DFT results

r²SCAN ΔSCF on r²SCAN+rVV10 geometries gives a C atom (bonded to 2 H, N and C; C-N 1.46 Å, C-C 1.53 Å; one of 3 alike) of intact adsorbed Hf(NEtMe)4 on clean (111) facet of bixbyite-structured In2O3 (adsorbate coverage of 0.56 per nm²) (remark: not checked against measurements) a C 1s chemical shift referenced to the carbon atom bonded to 2 H, N and C in the free tetrakis(ethylmethylamido)hafnium molecule of 0.00 eV, an initial-state core-level binding-energy shift of C 1s relative to C bonded to 2 H, N and C in TEMAH gas of 0.87 eV and a ΔBE_FS of C 1s relative to C bonded to 2 H, N and C in gaseous Hf(NEtMe)4 of -0.87 eV.

PBEsol ΔSCF on r²SCAN+rVV10 geometries predicts that a C atom (bonded to 3 H and N; one of 8 alike) of intact adsorbed Hf(NMe2)4 on monoclinic HfO2(001) hydroxylated to 7.6 bridged OH groups/nm² (adsorbate coverage of 0.95 per nm²) (remark: not checked against measurements; at best metastable, as a reacted form is lower) has a core-level C 1s binding-energy shift relative to C bonded to 3 H and N in gaseous Hf(NMe2)4, a mean over 8 such atoms of -0.56 eV.

r²SCAN ΔSCF on r²SCAN+rVV10 geometries gives a C atom (bonded to 3 C) of intact adsorbed (1,5-cyclooctadiene)(ethylcyclopentadienyl)iridium on clean Ir(111) surface (adsorbate coverage of 0.63 per nm²) (remark: not checked against measurements; partly dissociated, with a bond stretched by over 18%; a charge-transfer final state, so the main line may lie higher) a core-level C 1s binding-energy shift (relative to C bonded to 3 C and Ir in gaseous Ir(EtCp)(cod), after adding the adsorbate-free surface's work function) of -1.31 eV and a final-state (screening) part of the C 1s shift (relative to C bonded to 3 C and Ir in gaseous Ir(EtCp)(cod), after adding the adsorbate-free surface's work function) of -2.60 eV.

HSE06 ΔSCF on r²SCAN+rVV10 geometries gives a C atom (bonded to H, 2 C and Ru; one of 10 alike) of intact adsorbed RuCp2 on clean β-Si3N4(10-10) slab (adsorbate coverage of 0.76 per nm²) (remark: not checked against measurements) a core-level C 1s binding-energy shift (relative to C bonded to H, 2 C and Ru in gaseous RuCp2) of 1.46 eV.

r²SCAN ΔSCF on r²SCAN+rVV10 geometries predicts that a C atom (in C2H5S; bonded to 3 H and C) of reacted EtSH (split into C2H5S (on Zr) and H (on O)) on clean m-ZrO2(001) (adsorbate coverage of 0.93 per nm²) (remark: not checked against measurements; the surface is metastable, as it has a lower form; other products may be lower) has a C 1s core-electron binding energy shift (ΔCEBE) from C bonded to 3 H and C in an isolated EtSH molecule of -0.96 eV, an initial-state part of the C 1s shift (relative to C bonded to 3 H and C in gaseous EtSH) of 0.19 eV and a final-state (screening) part of the C 1s shift (relative to C bonded to 3 H and C in gaseous EtSH) of -1.15 eV.

HSE06 ΔSCF on r²SCAN+rVV10 geometries gives a C atom (in CH3; bonded to 3 H, and to Ga of the surface) of reacted AlMe2(OiPr) (split into C4H10AlO (on Ga and O) and CH3 (on Ga)) on clean β-Ga2O3(010) slab (adsorbate coverage of 0.73 per nm²) (remark: not checked against measurements; the surface is metastable, as it has a lower form; other products may be lower) a C 1s XPS chemical shift vs. gas-phase DMAI (its C bonded to 3 H and Al) of -0.08 eV.

HSE06 ΔSCF on r²SCAN+rVV10 geometries predicts that a C atom (in C5H5Mg; bonded to H, 2 C and Mg; one of 5 alike) of the adsorbed product of the step Si-H* + MgCp2 → Si-Mg(C5H5)* + CpH on Si0.5Ge0.5(100)-(2×1):H with one H per dimer atom (adsorbate coverage of 0.82 per nm²) (remark: not checked against measurements; one random arrangement of the alloy; the product may have lower forms) has a carbon 1s core-electron binding energy shift (ΔCEBE) relative to the C site bonded to H, 2 C and Mg in a free magnesocene molecule of -0.52 eV.

HSE06 ΔSCF on r²SCAN+rVV10 geometries gives a C atom (bonded to H, O and 2 C) of intact adsorbed iPrOH on (0001) face of wurtzite-structure ZnO after hydroxylation, carrying 5.6 OH bridges per nm² (adsorbate coverage of 0.92 per nm²) (remark: not checked against measurements; the slab has an unscreened polarization field; at best metastable, as a reacted form is lower; a bond of the surface opens) a carbon 1s core-level binding-energy shift relative to carbon bonded to H, O and 2 carbon in gaseous 2-propanol of -2.13 eV.

PBEsol ΔSCF on r²SCAN+rVV10 geometries predicts that a C atom (in C13H17HfO; bonded to H, 2 C and Hf; one of 8 alike) of the adsorbed product of the step O-H* + Hf(MeCp)2Me(OMe) → O-Hf(MeCp)2(OMe)* + CH4 on α-cristobalite SiO2(101) slab with single (Q3) silanols at a coverage of 4.9 nm⁻² (adsorbate coverage of 0.61 per nm²) (remark: not checked against measurements; the product may have lower forms) has a core-level C 1s binding-energy shift (relative to C bonded to H, 2 C and Hf in gaseous Hf(MeCp)2Me(OMe), a mean over 4 such atoms) of 0.30 eV.

HSE06 ΔSCF on r²SCAN+rVV10 geometries gives a C atom (in C9H17N2Zr; bonded to 3 H and N; one of 4 alike) of the adsorbed product of the step Ge-H* + ZrCp(NMe2)3 → Ge-Zr(C5H5)(NMe2)2* + HNMe2 on H-covered Ge(100)-p(2×1) with all dimers doubly occupied (one H per dimer Ge) (adsorbate coverage of 0.78 per nm²) (remark: not checked against measurements; the product may have lower forms) a carbon 1s binding energy minus that of carbon bonded to 3 hydrogen atoms and one nitrogen atom in gaseous ZrCp(NMe2)3 of -0.31 eV.

RPBE ΔSCF on r²SCAN+rVV10 geometries predicts that a C atom (bonded to 2 H, C and P) of intact adsorbed BuPO3H2 on O-precovered Ru(0001) (0.25 ML, hcp sites, 2×2) (adsorbate coverage of 0.57 per nm²) (remark: not checked against measurements) has a core-level C 1s binding-energy shift (relative to C bonded to 2 H, C and P in gaseous BuPO3H2, after adding the adsorbate-free surface's work function) of -0.58 eV.

r²SCAN ΔSCF on r²SCAN+rVV10 geometries predicts that a C atom (in CH2O2; bonded to H and 2 O, and to Si of the surface) of reacted HCOOH (inserted into a surface Si-Si bond) on Si(100)-(2×1), with one NH2 and one H on each dimer, and every NH2 on the same side of the row (coverage 0.85 per nm²) (remark: not checked against measurements; other products may be lower) has a C 1s core-level binding energy shift ΔEB referenced to C coordinated by H and 2 O in the free HCOOH molecule of -4.40 eV, an initial-state part of the C 1s BE shift, referenced to C bonded to H and 2 O in gaseous HCOOH of -1.08 eV and a final-state relaxation contribution to the C 1s core-level binding-energy shift vs. gaseous HCOOH (C bonded to H and 2 O) of -3.32 eV.